Simulation summary

DFT (r2SCAN) predicts that Cu substituting for Co at the Σ9 (221)[1-10] symmetric tilt grain boundary in fluorite CoSi2 (substituting on the most open Co site, one solute atom per 1.27 nm²) (remark: not checked against measurements) has a segregation energy from a substitutional site in bulk CoSi2 (negative if bound) of -0.01 eV. DFT (r2SCAN) predicts that C substitution for Si at the Si-terminated CoSi2(111) ∥ N-terminated wurtzite AlN(000-1) CSL interface (substituting for Si 2.9 Å from the interface plane, one solute atom per 1.10 nm², matched at 9:13 surface cells, rotated by 13.9°, AlN strained by 0.7% and 0.7%) (remark: not checked against measurements; an idealized interface, with no sites tried inside the AlN; may depend strongly on the coverage; the solute relaxes over 1 Å off that site) has a segregation energy from a substitutional site in bulk CoSi2 (negative if bound) of -0.86 eV. r²SCAN+rVV10 predicts that W substituting for Si at the coincidence interface of Si-terminated CoSi2(111) with two sheets of graphene (substituting on the most compressed Si site, one solute atom per 1.10 nm², matched at 3:7 surface cells, rotated by 10.9°, graphene strained by 0.1% and 0.1%) (remark: not checked against measurements; an idealized interface, with no sites tried inside the graphene) has a segregation energy from a substitutional site in bulk CoSi2 (negative if bound) of -0.26 eV. DFT (r2SCAN) gives S replacing Co at the coincident-site interface formed by Si-terminated CoSi2(111) and Si-terminated 3C-SiC(111) (substituting on the most open Co site, one solute atom per 1.10 nm², matched at 9:13 surface cells, rotated by 13.9°, SiC strained by 1.5% and 1.5%) (remark: not checked against measurements; an idealized interface, with no sites tried inside the SiC) a segregation energy from a substitutional site in bulk CoSi2 (negative if bound) of 0.16 eV. DFT (r2SCAN) predicts that Cl substituted on the Co sublattice at the Si-terminated CoSi2(111) ‖ N-terminated WC-type TaN(0001) coincidence interface (substituting on the most open Co site, one solute atom per 0.86 nm², matched at 7:12 surface cells, rotated by 10.9°, TaN strained by -2.2% and -2.2%) (remark: not checked against measurements; an idealized interface, with no sites tried inside the TaN; a lower structure may exist; the clean interface may be only metastable) has a segregation energy from a substitutional site in bulk CoSi2 (negative if bound) of -1.21 eV. DFT-PBEsol gives Cl substituting for Co at the coincidence interface of Si-terminated CoSi2(111) with bcc Ta(110) (one solute atom per 1.22 nm², matched at 5:8 surface cells, rotated by 24.7°, Ta strained by 0.5% and -1.5%) (remark: not checked against measurements; an idealized interface, with no sites tried inside the Ta; the solute relaxes over 1 Å off that site) a segregation energy from a substitutional site in bulk CoSi2 (negative if bound) (most stable site) of -0.80 eV. DFT (r2SCAN) predicts that Mo substituting for Si at the coincidence interface of Si-terminated CoSi2(111) with Ru(0001) (one solute atom per 0.86 nm², matched at 7:13 surface cells, rotated by 5.2°, Ru strained by 2% and 2%) (remark: not checked against measurements; an idealized interface, with no sites tried inside the Ru) has a segregation energy from a substitutional site in bulk CoSi2 (negative if bound) (most stable site) of 0.02 eV.